First-principles data

Crystal  Space group  Case  Theory  Remark  Surface energy [J/m2]
FeCo3Al2  P-3m1  (10-13) surface  r2SCAN  -  2.55
cubic HgCo<sub>2</sub>S<sub>4</sub>  Fd-3m  (311) face, treated as non-magnetic  r2SCAN+rVV10  -  1.11
monoclinic Sn<sub>5</sub>S<sub>6</sub>  C2/m  (001) face  r2SCAN  -  0.16
orthorhombic Rb<sub>6</sub>Au<sub>2</sub>Se  Immm  (013) face  r2SCAN+rVV10  -  0.19
YNi3ZnB  P6/mmm  (10-10) surface, no spin  r2SCAN  -  1.95
cubic MnIn<sub>4</sub>  Im-3m  (411) face  r2SCAN  perhaps lowered by a distortion  0.73
tetragonal TiCr<sub>2</sub>Ni<sub>9</sub>  P4/mmm  (112) face  PBEsol  -  2.64
Hf3Ni7  P-1  (010) surface, no spin  r2SCAN  -  2.42
rhombohedral RbK2Ag3P2 (0001)  No. 166  -  r2SCAN+rVV10  may be polar  0.56
BeAlSiO4(OH)  P21/c  (010) surface  r2SCAN+rVV10  -  0.88
tetragonal FePd<sub>5</sub>As  P4/mmm  (112) face  r2SCAN  -  1.36
orthorhombic CuAsTe  Pnma  (312) face  r2SCAN+rVV10  -  0.54
CuGaGeS4  I-4  (121) surface  r2SCAN  may be polar  0.67
hexagonal HfRhGa  P-62m  (11-20) face  r2SCAN  -  2.04
cubic PbZrO<sub>3</sub>  Pm-3m  (100) face  r2SCAN  -  0.67
tetragonal Y<sub>3</sub>ZnIn<sub>2</sub>  P4/mmm  (111) face  PBEsol  -  1.21
monoclinic ordered AgBTe<sub>0.5</sub>Se<sub>1.5</sub>  C2  (210) face  r2SCAN  -  0.27
tetragonal Fe<sub>4</sub>Ni  I4/m  (110) face  r2SCAN  -  2.56
B2 MgAu  Pm-3m  (110) surface  r2SCAN  -  0.92
Fe6Co  R-3m  (01-15) surface  r2SCAN  -  2.63
orthorhombic LaNiGa  Pnma  (101) face, treated as non-magnetic  r2SCAN  -  0.86
cubic Cs<sub>3</sub>Bi  Fm-3m  (100) face  r2SCAN  -  0.23
1T-PtS<sub>2</sub>  -  (0001) face  r2SCAN+rVV10  -  0.20
scheelite-type KReO<sub>4</sub>  -  (001) face  r2SCAN  -  0.21